Simulation summary

tetragonal Pd2BaPAs (P4mm), +3% [001]/[100] shear strain
functional: revPBE
density of states within about 0.2 eV of the Fermi energy: 0.364 states/eV per atom